Calculated properties

Task: estimate the HISS result for an ordinary Si-Si bond close to the interface of SiO2 with Si0.75Ge0.25(001) coherently strained to Si (1.6 Å into the Si0.75Ge0.25 from interface 1, total charge 0, reaction: Si-Si + HCl → Si-Cl + H-Si) (remark: one path at one site in one model; not checked against measurements).
Answer: energy change from the isolated neutral site and gaseous HCl to the initial state 0.68 eV and final-state energy on the reaction path, measured from the unreacted neutral site and isolated HCl 1.17 eV

Q: What does HISS give for an O vacancy near the interface of amorphous SiO2 on amorphous InGaZnO4 (model 2) (1.8 Å into the amorphous SiO2 from interface 1, total charge 0, reaction: Si-Si + HCl → Si-Cl + H-Si) (remark: one path at one site in one model; may include a change elsewhere in the stack; not checked against measurements)?
A: The energy change from the isolated neutral site and gaseous HCl to the initial state is 1.01 eV, the energy of the transition state with respect to the neutral site plus free HCl is 1.47 eV and the final-state energy on the reaction path, measured from the unreacted neutral site and isolated HCl is -2.55 eV.

Task: estimate the r²SCAN+rVV10 result for near-interfacial oxygen vacancy in the Si4O5N2/Si(001) system (0.3 Å into the amorphous Si4O5N2 from interface 1, total charge 0, reaction: Si-Si + HCl → Si-Cl + H-Si) (remark: one path at one site in one model; not checked against measurements).
Answer: energy change from the isolated neutral site and gaseous HCl to the initial state -0.43 eV, energy of the transition state with respect to the neutral site plus free HCl 1.17 eV and final-state energy on the reaction path, measured from the unreacted neutral site and isolated HCl -0.36 eV